Simulation summary

Calculations on Ni₇Pt₃ in No. 25 with DFT (r2SCAN) yield an elastic modulus c11 of 368 GPa, an elastic modulus c12 of 172 GPa, an elastic modulus c13 of 152 GPa, an elastic modulus c22 of 258 GPa, an elastic modulus c23 of 205 GPa and an elastic modulus c33 of 324 GPa.